Calculated properties

Compound	Space group	Functional	Magnetic moment per atom [μB per atom]
Nb6RhAu	Pm-3	r²SCAN	0.0